Simulation summary

Y₄GaInSb₆ (Cm) / r2SCAN+SOC (remark: doubtful: it includes the strain energy of another functional's geometry) / formation energy: -0.70 eV per atom
ZrTi2NbGe2 (P4mm) / optPBE-vdW / formation energy: -0.60 eV per atom
K₂CsCl₃ (P-3m1) / GGA-PBEsol / formation energy: -1.98 eV per atom
Y₂Zn (P4/mmm) / r²SCAN / formation energy: -0.25 eV per atom
Rb₂SeF₄Br₂ (I4/mmm) / DFT-LDA / formation energy: -2.04 eV per atom
SnZr₂ (Cmmm) / SG4 / formation energy: -0.56 eV per atom
Cd8S6SeTe (R3m) / TM (remark: doubtful: it includes the strain energy of another functional's geometry) / formation energy: -0.54 eV per atom
In₂Mg₆Eu (P4/mmm) / r²SCAN / formation energy: -0.20 eV per atom
Zn₂AuCaSi (I4mm) / HSE / formation energy: -0.44 eV per atom
ZrHf₃ (Pm-3m) / rev-vdW-DF2 / formation energy: 0.02 eV per atom
SnAuLi (P6₃/mmc) / OFR2 / formation energy: -0.42 eV per atom
ZnHfO3 (R3c) / RPA@r2SCAN (remark: doubtful: it includes the strain energy of another functional's geometry) / formation energy: -2.90 eV per atom
Pd₂CaRaO₆ (P3m1) / HSE / formation energy: -1.34 eV per atom
In₄Ga₂P₃Bi₃ (Pmm2) / GGA-PBEsol / formation energy: -0.02 eV per atom
CrLu₂O₆ (I-42m) / HSE / formation energy: -2.69 eV per atom
CuAg (P6₃/mmc) / TM / formation energy: 0.45 eV per atom